{"formula": "(13-1) Cu3Ga2IrO6 surface", "sg": "C2/m", "case": "on: cation", "xc": "r²SCAN", "E_ads(CO) on a metal or metalloid ion [eV]": -2.96, "E_ads(H2O) on a metal or metalloid ion [eV]": -1.35, "cation-site adsorption energy of CO relative to that of H2O [eV]": -1.61}
{"formula": "(100) MnO surface", "sg": "P4_2/mnm", "case": "on: cation", "xc": "r²SCAN", "E_ads(CO) on a metal or metalloid ion [eV]": -0.50, "E_ads(H2O) on a metal or metalloid ion [eV]": -0.92, "cation-site adsorption energy of CO relative to that of H2O [eV]": 0.42}